First-principles data

In the lab, AlAsO4 (P3221) shows a density of 3.32 g/cm³ (alarsite). We ran r²SCAN on aluminum arsenate (P3$_2$21, No. 154) and found that its mass density is 3.33 g/cm³, its decomposition energy (negative if stable) is -91 meV atom⁻¹ and its E$_{coh}$ is 5.15 eV atom⁻¹. When PtPo$_7$O$_{16}$ (C2, No. 5) is calculated with r²SCAN, the mass density is 9.43 g/cm³, the decomposition energy (negative if stable) is 21 meV atom⁻¹ and the E$_{coh}$ is 3.77 eV atom⁻¹. We ran r2SCAN0 on lutetium pyrosilicate (P$\bar{3}$1m, No. 162) and found that its formation energy from the elements is -3.38 eV atom⁻¹. When Mg2AlB4O (R-3m) is calculated with r²SCAN, the mass density is 3.10 g/cm³, the decomposition energy (negative if stable) is 46 meV atom⁻¹, the E$_{coh}$ is 5.16 eV atom⁻¹ and the electronic DOS g(E$_F$) is 0.04 per eV per atom.